DFT results

[r²SCAN] SnNaP [R3m, no. 160]: mean atomic volume = 26.2 Å3/atom